First-principles data

MoTiB2 (No. 109), keeping the MoMnB2 lattice by PBEsol -> calculated E$_{gap}$ 0.0 eV
Cd$_{3}$Se$_{2}$Te (Cmc2$_{1}$) by PBEsol -> calculated E$_{gap}$ 0.2 eV